Computed values

Compound; Symmetry; Method; Result
La6CoRhIn2; P-1; r2SCAN; "Co-site V_zz -8.52 ×10²¹ V/m²; Co quadrupolar asymmetry parameter η_Q 0.04; magnitude of the Co quadrupole coupling constant 86.5 MHz; highest nuclear quadrupole resonance frequency of cobalt 18.5 MHz; Rh-site V_zz 1.92 ×10²¹ V/m²; Rh quadrupolar asymmetry parameter η_Q 0.36"
LuZn3 intermetallic; #62; r2SCAN; "Lu-site V_zz 5.64 ×10²¹ V/m²; Lu quadrupolar asymmetry parameter η_Q 0.06; magnitude of the Lu quadrupole coupling constant 476 MHz; highest nuclear quadrupole resonance frequency of lutetium 102 MHz"
cesium rubidium tin iodide (Cs2RbSn2I7); #139; r²SCAN+rVV10; "Cs-site V_zz -2.26 ×10²¹ V/m²; Cs quadrupolar asymmetry parameter η_Q 0.00; magnitude of the Cs quadrupole coupling constant 0.187 MHz; highest nuclear quadrupole resonance frequency of cesium 0.040 MHz; Rb-site V_zz 0.48 ×10²¹ V/m²; Rb quadrupolar asymmetry parameter η_Q 0.00"
Sr3BiO3Cl3; #62; r2SCAN; "Bi-site V_zz -65.1 ×10²¹ V/m²; Bi quadrupolar asymmetry parameter η_Q 0.16; magnitude of the Bi quadrupole coupling constant 664 MHz; highest nuclear quadrupole resonance frequency of bismuth 110 MHz"
Au5Si2Te7; #5; r²SCAN+rVV10; "Si-site V_zz 1.55 ×10²¹ V/m²; Si quadrupolar asymmetry parameter η_Q 0.23"
VS4At; #2; r²SCAN+rVV10; "V-site V_zz -0.95 ×10²¹ V/m²; V quadrupolar asymmetry parameter η_Q 0.49; magnitude of the V quadrupole coupling constant 1.20 MHz; highest nuclear quadrupole resonance frequency of vanadium 0.251 MHz; At-site V_zz 201 ×10²¹ V/m²; At quadrupolar asymmetry parameter η_Q 0.14"
Mg2ZnGa5; Pbam; r2SCAN; "Mg-site V_zz 0.04 ×10²¹ V/m²; Mg quadrupolar asymmetry parameter η_Q 0.44; magnitude of the Mg quadrupole coupling constant 0.214 MHz; highest nuclear quadrupole resonance frequency of magnesium 0.062 MHz; Zn-site V_zz 0.52 ×10²¹ V/m²; Zn quadrupolar asymmetry parameter η_Q 0.20"
calcium lead tin telluride (Ca2PbSnTe4); #123; r²SCAN+rVV10; "Ca-site V_zz 0.049 ×10²¹ V/m²; Ca quadrupolar asymmetry parameter η_Q 0.00; magnitude of the Ca quadrupole coupling constant 0.048 MHz; highest nuclear quadrupole resonance frequency of calcium 0.010 MHz; Pb-site V_zz 2.38 ×10²¹ V/m²; Pb quadrupolar asymmetry parameter η_Q 0.00"